Computed values

reaction NiO(dmap)* → NiO* + dmap* on Ni(111), dmap: 1-dimethylamino-2-propoxide
functional: harmonic transition-state theory on rev-vdW-DF2
remark: this method missed its lab check on barriers; the saddle has no imaginary mode on a rigid slab; DFT didn't follow the whole path
log10 of the forward rate constant in s⁻¹ (200 °C): 0.3
log10 of the forward rate constant in s⁻¹ (300 °C): 2.4
log10 of the forward rate constant in s⁻¹ (400 °C): 3.9
log10 of the backward rate constant in s⁻¹ (300 °C, per site at unit coverages): 8.2

aqueous conversion of [Mn(C2H3O2)(H2O)4]⁺ (distorted octahedral, sextet, ligand bound by 2 carboxyl O) to [Mn(C2H3O2)(H2O)3]⁺ (trigonal bipyramidal, sextet, ligand bound by 2 carboxyl O), balanced by liquid water; ligand, in any protonation state: acetate
functional: r2SCAN-D4/SMD//B3LYP-D4 with no outer waters
remark: not checked against measurements
standard Gibbs energy change at 25 °C: 17.3 kJ/mol